Crystal; Symmetry; System; Method; Result
BaNbP₂O₈; P3̄m1; -; LAK; electronic density of states near the Fermi level (within about 0.4 eV) 0.393 states/eV per atom
Pb₂CdSTe₂; I4/mmm; -; SevenNet-0 (machine-learned potential); frequency of the lowest Γ-point optical mode (negative values denote imaginary frequencies) -110.3 1/cm
Gd2Pd6In; P-3m1; -; SevenNet-0 (machine-learned potential); "arithmetic mean of the Voigt and Reuss shear moduli 13.91 GPa; E_Hill 39.81 GPa; C11 131.2 GPa; C12 87.20 GPa; C13 81.43 GPa; C33 107.9 GPa"
Ca₃Al₃Sn₂NbO₁₄; P321; -; HSE06; V/N 12.8 Å³/atom
BaVO3; Pm-3m; -; r2SCAN-L; magnetic moment 0.20 μ_B/atom
ordered Sc₀.₅Ga₀.₅N; P3m1; P = 6 GPa; LDA; V/N 12.1 Å³/atom
Ba2Zn7Tl; P-4m2; -; optPBE-vdW; heat of formation -0.24 eV/atom
AsSbSeTe₂; C2; P = 4 GPa; PBEsol; "maximum distance from Se to its first-shell neighbors 2.698 Å; volume change -11.22 %"